bare AlN(10-10), band of the rock of CH3 bonded to Si (mixed with the rock of CH3 bonded to Al and Si; the 2nd highest in wavenumber of 3 such; 2 modes per cell) at the reacting site after the step SiMe3(NMe2) → SiMe3* + NMe2*, computational cell 0.9 nm² in area by r2SCAN+rVV10 (remark: the product may have lower forms) → harmonic vibrational frequency (intensity-weighted average) 829 1/cm, harmonic freq. (deuterated, H → D) 717 1/cm
the transition state of the gas-phase reaction HfCpCl3 + SiH(NH2)3 → HfHCl3 + Si(NH2)3(cyclo[CHCHCHCHCH]), singlet path; second reactant: a molecular model of a hydride on nitride; surface modeled: silicon nitride by ωB97X-D3(BJ) (remark: another of the model's groups binds in the highest saddle, which may lie too low) → incipient Si–C bond distance 2.15 Å, MBO of the forming Si–C bond 0.67